Calculated properties

Experiment gives Fe (α (bcc), Im-3m) a mean surface energy of 2.2 J/m². With PBEsol, we obtain for the (001) Fe surface in Fm$\bar{3}$m, No. 225 (13.6 Å thick film) (remark: doubtful) a surface energy of 3.81 J/m2. With r2SCAN, we obtain for the (10$\bar{1}$0) β-Nb$_2$N surface in P$\bar{3}$1m, No. 162 (9.1 Å thick film) a density of states within about 0.2 eV of the Fermi level of 0.641 states/eV per atom. Calculations on an atomically thin sheet of Hf$_6$Se$_{10}$TeS with PBE yield an ionization energy of 5.47 eV. Calculations on Bi$_7$Si in Pm$\bar{3}$m, No. 221 with PET-OMat-S (machine-learned potential) yield a shear modulus (Hill average) of 14.22 GPa, a Young's modulus (Hill average) of 38.48 GPa, an elastic constant C11 of 126.5 GPa, an elastic constant C12 of 2.25 GPa, an elastic constant C44 of 1.61 GPa and a highest zone-centre vibration of the computed cell of 74.75 cm⁻¹. With r2SCAN, we obtain for substitutional Sn on the P site in Al$_3$PAsSb in P3m1, No. 156 (1 out of 4) a lattice constant a of 4.104 Å, a lattice constant c of 10.21 Å, a mean distance from the doped site to its 4 nearest neighbours of 2.598 Å and a change in volume per atom of 2.908 %. With PBE, we obtain for Ca$_2$Rb$_4$CsAs$_3$ in I4/mmm, No. 139 a volume of 37.9 Å³/atom. Calculations on ordered W$_{0.5}$Mo$_{0.5}$Si$_2$ in Cmmm, No. 65 with MACE-MPA-0 (machine-learned potential) (remark: without LO-TO splitting) yield a top optical phonon of 394 cm-1. With PBE, we obtain for Hf2NP in R-3m an energy of formation of -1.37 eV/atom.